CuGaGe in F-43m
functional: LDA
compression modulus: 105 GPa

Hg4TeS3 in P-43m
functional: Stillinger-Weber (force field)
compression modulus: 60 GPa

trigonal YLiSe2 in P-3m1, #164
functional: PBEsol
compression modulus: 42 GPa

tetragonal MgSeO4 in I-4, #82
functional: SevenNet-l3i5+D3(BJ) (machine-learned potential)
compression modulus: 10 GPa

orthorhombic ZrIrPtNi in Pmmm, #47
functional: PBEsol
compression modulus: 244 GPa

tetragonal ScPt2In in P4/mmm, #123
functional: r2SCAN
compression modulus: 155 GPa

CaTa2O6 in P4/mmm
functional: PBEsol
compression modulus: 212 GPa

orthorhombic Mg7S3Te4 in Imm2, #44
functional: MACE-MPA-0 (machine-learned potential)
compression modulus: 43 GPa

trigonal ordered ZnSe0.5Te0.5 in P3m1, #156
functional: PET-MAD-S 1.6 (machine-learned potential)
compression modulus: 53 GPa

monoclinic Sr2ThLi2Se5 in C2/m, #12
functional: PBEsol
compression modulus: 44 GPa

monoclinic InGa2AlP3Sb in Cm, #8
functional: PET-OMAD-S (machine-learned potential)
compression modulus: 67 GPa

triclinic La2Y3LiS8 in P1, #1
functional: MACE-MPA-0 (machine-learned potential)
compression modulus: 63 GPa